Computed values

formula	space group	theory	average vacancy-set energy [eV]
Fe5Ga	C2/m	r2SCAN	1.55
TiTa2Fe8Al	No. 156	r2SCAN	1.77
GdHfGe	No. 129	r2SCAN	2.21
filled skutterudite SrRu4Sb12	-	r2SCAN	1.98
zirconium digermanide	No. 63	r2SCAN	0.99
Y4Co4Ga	No. 12	r2SCAN	1.75
ScMg3	No. 221	r2SCAN	1.47
CaLa2Bi2	No. 127	PBEsol	1.73
ordered Mg1.5Zn0.5Au	No. 164	r2SCAN	0.29
ReMnIr6	No. 187	r2SCAN	2.02
C15 HfFe2	No. 227	r2SCAN	3.18
NbSi	No. 63	r2SCAN	1.07
TcFe3Al2	Cmmm	r2SCAN	1.26
Sc3Tl	No. 194	r2SCAN	1.58
Zr4TaAl3	No. 140	PBEsol	2.52
NbFeAl	No. 63	r2SCAN	2.39